Computed values

Within r²SCAN, Cu impurity at the Σ9 (221)[1-10] symmetric tilt grain boundary in face-centered cubic Al (one solute atom per 0.96 nm²) (remark: not checked against measurements) is found to have a segregation energy to the free surface, referenced to a substitutional solute in bulk Al, most favourable site on either fracture surface (negative favours segregation) of -0.12 eV.
Within ωB97X-D3(BJ), gaseous SbCl2(SH)⁺ (doublet, cation of: dichloro(sulfanyl)antimony) is found to have a zero point energy (ZPE) of 0.324 eV, a lowest harmonic wavenumber ν̃_min of 116 1/cm and a highest harmonic vibrational frequency of 2703 1/cm.
Within ωB97X-D3(BJ), gaseous TiH (name: titanium monohydride) is found to have a charge on the Ti atom from Hirshfeld population analysis (HPA) of 0.22 e, a charge on the H atom from Hirshfeld population analysis (HPA) of -0.22 e, a Hirshfeld spin population on the Ti atom of 2.98 and a Hirshfeld spin population on the H atom of 0.02.
The reaction Si-CH3 + H2 → Si-H + CH4 of one molecule with one Si-CH3 bond in methyl-terminated OSG (SiCOH) with Me/Si = 1.0 (Si22C22O33H66 cell) (at one 1.85 Å bond picked as typical, with the attacked Si bonded to 3 O and 1 C, and the leaving C to 3 H and 1 Si at angles of 110°, 111° and 112° to the bond) was studied in r2SCAN+rVV10 (remark: the glass is a bond-switching model), where its calculated Eg (Γ point, unreacted cell without the molecule) equals 5.89 eV, its calculated Γ-point band gap of the supercell in the pre-reaction complex equals 5.96 eV, its calculated electronic gap of the cell at k = 0 in the transition state (TS) equals 4.97 eV and its calculated zone-center band gap of the reacted supercell equals 5.93 eV.
TiI4 adsorbed on methylated amorphous SiO2 (a model of SiOCH), with 2.8 Si-CH3 and 1.4 OH per nm² (1.45 nm² cell) was studied in r2SCAN+rVV10 (remark: one patch of a glass that a learned potential made; the slab may have a lower form), where its closest approach of the molecule's I to any surface H atom equals 2.91 Å and its net molecular charge in the adsorbed state (Bader partitioning) equals 0.06 e.
Within rev-vdW-DF2, the band of the O-H stretch of hydrogen-bonded OH bonded to two Al (the lower in wavenumber of 2 such; one mode per cell) at the reacting site after the step O-H* + SiMe3(NMe2) → O-SiMe3* + HNMe2 on hydroxylated (0001) surface of α-Al2O3 at a bridging OH coverage of 15.3 nm⁻² (1.4 nm² cell) (remark: not checked against measurements; the product may have lower forms) is found to have an out-of-plane IR intensity per cell of 0.1 km/mol.
Within r2SCAN+rVV10, the reaction OH* + BuSH → SBu* + H2O (BuSH = butanethiol) on a-TiO2 with an OH site density of 4.1 sites/nm² (1.46 nm² cell) (remark: one patch of a glass that a learned potential made) is found to have a dTS(H–O) of the bond formed in the reaction of 1.16 Å, a dTS(Ti–S) of the bond formed in the reaction of 2.51 Å, a S–H separation at the saddle point for the bond that breaks of 1.69 Å, a Ti–O separation at the saddle point for the bond that breaks of 1.98 Å, a TS imaginary frequency (lower bound) of 214 1/cm and a ZPE correction to ETS (reference: separated reactants) of 0.02 eV.
Within r2SCAN+rVV10 + spin-orbit coupling, a pair of neighboring Te vacancies in the same atomic plane of a freestanding GaTe monolayer (remark: the same atoms are lower as another defect; such values missed their lab check) is found to have an E(2+/+) - E_VBM of -0.42 eV, an E_CBM - E(2+/+) of 2.13 eV and a CTL (+2/+1) w.r.t. vacuum of -5.82 eV.
H2O on the fully Si–Cl terminated Si(111) surface (coverage 0.87 per nm², intact) was studied in r2SCAN+rVV10, where its deformation energy of the surface equals 0.00 eV, its adsorbate strain energy (distortion/interaction analysis) equals 0.00 eV, its interaction energy between the deformed adsorbate and the deformed surface equals -0.14 eV, its nonlocal vdW term of the adsorption energy equals -0.06 eV, its ΔZPVE upon adsorption equals 0.03 eV and its highest harmonic vibrational frequency of the adsorbate equals 3893 1/cm.
Within r2SCAN+rVV10, an unsupported 5-cation-layer (111) slab cleaved from ferroelectric o-HfO2 (Pca21) (polar axis c, with 2 × (F⁻ added on the positive face and O replaced by F on the negative face) per 45 Å² cell) (remark: not checked against measurements) is found to have an average bond length d_avg of F coordinated to 2 metal atoms at the surface with positive polarization charge of 2.15 Å, a ⟨q_Bader⟩ of F_2c at the positive polar surface of -0.78 e, an average bond length d_avg of O coordinated to 3 metal atoms at the surface with positive polarization charge of 2.15 Å, a ⟨q_Bader⟩ of O_3c at the positive polar surface of -1.32 e, an average bond length d_avg of O coordinated to 4 metal atoms at the surface with positive polarization charge of 2.17 Å and a ⟨q_Bader⟩ of O_4c at the positive polar surface of -1.33 e.
polar orthorhombic (Pca21) HfO2 with Lu on 12.5% of the cation sites and Ta on 12.5% of the cation sites (stress-free, one quasi-random Hf24Lu4Ta4O64 cell, single domain, axis 1 the long one and 3 along the polarization as counted from fluorite) was studied in HSE06 (remark: not checked against measurements), where its stiffness coefficient C44 equals 95 GPa, its stiffness coefficient C55 equals 84 GPa and its stiffness coefficient C66 equals 128 GPa.
the peroxide state of self-trapped holes (charge +2) in amorphous Ga-Zn oxide with cation ratio Ga:Zn = 1:1 (on atoms within a few Å of an O site at the top of the valence band, originally bonded to Ga at 1.81 Å, Zn at 1.88 Å, Zn at 1.96 Å, Fermi level at the conduction band minimum, against the perfect film) was studied in DD-PBE0 (remark: a learned potential made the glass; not checked against measurements, and a related check on crystals missed; one site in one model; includes a lasting rearrangement of the glass), where its E_form, charge state +2 equals 5.71 eV.